DFT results

Crystal & Symmetry & System & Functional & Surface energy [J/m²] \\
\hline
CuMg26O27 (001) surface & I4/mmm, #139 & - & r²SCAN & 1.1 \\
LiSc2Ru (111) surface & Fm-3m, #225 & same orientation, cut at a different position & r²SCAN & 1.3 \\